Calculated properties

* ScTi2VO6 (space group R3, rhombohedral), R3-type order, 88% pairs of dissimilar atoms: HSE06 hybrid DFT (remark: doubtful: the run may have ended in a false, metastable or unconverged electronic or spin state) maximum atom-resolved spin moment 2.493 Bohr magnetons
* AlSiTe3 (space group C2/m, monoclinic): GW (G₀W₀@r2SCAN) theoretical min. direct gap 1.989 eV
* ordered PbHf0.5Ti0.5O3 (space group P4/mmm, tetragonal), P4/mmm-type order, 33% pairs of dissimilar atoms: PBEsol+U theoretical energy gap 2.05 eV
* Cr3Pt12Al (space group P4/mmm, tetragonal): PET-OMat-S (machine-learned potential) GH 81.19 GPa, Young's modulus (Voigt–Reuss–Hill average) 215.0 GPa, elastic stiffness c11 280.3 GPa, elastic stiffness c12 164.5 GPa, elastic stiffness c13 165.7 GPa, elastic stiffness c33 283.9 GPa